First-principles data

Task: estimate the DFT-HSE06 result for monoclinic Au2Sc2SeS3 (space group No. 8).
Answer: volumetric mass density 5.228 g cm⁻³, average nearest-neighbor distance 2.371 angstrom, a-axis length 8.147 angstrom, unit-cell edge length b 8.153 angstrom, lattice constant c 7.465 angstrom and lattice angle β of the conventional cell 122.4 deg